{"compound": "gaseous BCl2(StBu)", "system": "name: (tert-butanethiolato)dichloroborane", "method": "PBE0-D3(BJ)//ωB97X-D3(BJ)", "remark": "not checked against measurements", "vertical ionization energy [eV]": 9.43, "adiabatic ionization energy [eV]": 8.97, "adiabatic electron affinity (EA_a) [eV]": 0.36, "anion vertical electron detachment energy (VEDE) [eV]": 1.45}
{"compound": "gaseous IrF2Cl", "system": "name: chlorodifluoroiridium", "method": "CCSD(T)//ωB97X-D3(BJ)", "remark": "not checked against measurements", "vertical ionization energy [eV]": 10.52, "vertical first electron affinity [eV]": 2.81}
{"compound": "gaseous FeH(CO)4", "system": "name: tetracarbonylhydridoiron", "method": "r2SCAN-D4//ωB97X-D3(BJ)", "remark": "not checked against measurements", "vertical ionization energy [eV]": 8.61, "adiabatic ionization energy [eV]": 8.42}
{"compound": "gaseous WH2F3", "system": "name: trifluorodihydridotungsten", "method": "PBE0-D3(BJ)//ωB97X-D3(BJ)", "remark": "not checked against measurements", "vertical ionization energy [eV]": 8.97, "adiabatic ionization energy [eV]": 8.58, "vertical first electron affinity [eV]": 0.85}
{"compound": "gaseous GeMe3", "system": "name: trimethylgermanium", "method": "CCSD(T)//ωB97X-D3(BJ)", "remark": "not checked against measurements", "vertical ionization energy [eV]": 7.32, "adiabatic ionization energy [eV]": 6.33, "vertical first electron affinity [eV]": 0.58, "adiabatic electron affinity (EA_a) [eV]": 1.26, "anion vertical electron detachment energy (VEDE) [eV]": 1.79}
{"compound": "gaseous GaMeBr2", "system": "name: dibromo(methyl)gallium", "method": "ωB97M-V//ωB97X-D3(BJ)", "vertical ionization energy [eV]": 10.38}
{"compound": "gaseous Ta(NtBu)F3", "system": "name: (tert-butylimido)trifluorotantalum", "method": "B2GP-PLYP-D3(BJ)//ωB97X-D3(BJ)", "remark": "not checked against measurements", "vertical ionization energy [eV]": 9.93, "adiabatic ionization energy [eV]": 9.32, "adiabatic electron affinity (EA_a) [eV]": 0.55, "anion vertical electron detachment energy (VEDE) [eV]": 1.91}
{"compound": "gaseous RuHF2", "system": "name: difluorohydridoruthenium", "method": "B2GP-PLYP-D3(BJ)//ωB97X-D3(BJ)", "remark": "not checked against measurements", "vertical ionization energy [eV]": 10.73, "adiabatic ionization energy [eV]": 10.57, "vertical first electron affinity [eV]": 1.87, "adiabatic electron affinity (EA_a) [eV]": 1.95, "anion vertical electron detachment energy (VEDE) [eV]": 2.09}
{"compound": "gaseous GaH(NEtMe)", "system": "name: (ethylmethylamido)hydridogallium", "method": "ωB97M-V//ωB97X-D3(BJ)", "remark": "not checked against measurements", "vertical ionization energy [eV]": 7.56, "adiabatic ionization energy [eV]": 6.25, "vertical first electron affinity [eV]": 0.76, "adiabatic electron affinity (EA_a) [eV]": 1.37, "anion vertical electron detachment energy (VEDE) [eV]": 1.72}
{"compound": "gaseous SiH2(OMe2)", "system": "name: (dimethyl ether)dihydridosilicon", "method": "B2GP-PLYP-D3(BJ)//ωB97X-D3(BJ)", "remark": "not checked against measurements", "vertical ionization energy [eV]": 7.52, "adiabatic ionization energy [eV]": 6.71, "AEA to a weakly bound anionic complex of fragments [eV]": 0.39, "anion VDE (anion is a weakly bound complex of fragments) [eV]": 1.24}
{"compound": "gaseous InCl(NH2)", "system": "name: amidochloroindium", "method": "ωB97M-V//ωB97X-D3(BJ)", "remark": "not checked against measurements", "vertical ionization energy [eV]": 8.51, "adiabatic ionization energy [eV]": 7.40, "vertical first electron affinity [eV]": 2.04, "adiabatic electron affinity (EA_a) [eV]": 2.57, "anion vertical electron detachment energy (VEDE) [eV]": 2.98}
{"compound": "gaseous Ga(allyl)2", "system": "name: bis(allyl)gallium", "method": "ωB97M-V//ωB97X-D3(BJ)", "remark": "not checked against measurements", "vertical ionization energy [eV]": 6.77, "adiabatic ionization energy [eV]": 5.90, "vertical first electron affinity [eV]": 1.16, "adiabatic electron affinity (EA_a) [eV]": 1.61, "anion vertical electron detachment energy (VEDE) [eV]": 1.88}
{"compound": "gaseous BMeBr2", "system": "name: dibromo(methyl)borane", "method": "ωB97M-V//ωB97X-D3(BJ)", "vertical ionization energy [eV]": 10.49, "adiabatic ionization energy [eV]": 10.08}
{"compound": "gaseous GaMe2(vinyl)", "system": "name: dimethyl(vinyl)gallium", "method": "CCSD(T)//ωB97X-D3(BJ)", "remark": "not checked against measurements", "vertical ionization energy [eV]": 9.69, "adiabatic ionization energy [eV]": 8.73}
{"compound": "gaseous BMe2(OEt)", "system": "name: ethoxydimethylborane", "method": "B2GP-PLYP-D3(BJ)//ωB97X-D3(BJ)", "remark": "not checked against measurements", "vertical ionization energy [eV]": 10.25, "adiabatic ionization energy [eV]": 9.43}
{"compound": "gaseous MgCl(OMe)", "system": "name: chloro(methoxo)magnesium", "method": "ωB97M-V//ωB97X-D3(BJ)", "remark": "not checked against measurements", "vertical ionization energy [eV]": 9.96, "adiabatic ionization energy [eV]": 9.46, "vertical first electron affinity [eV]": 0.12, "adiabatic electron affinity (EA_a) [eV]": 0.58, "anion vertical electron detachment energy (VEDE) [eV]": 1.44}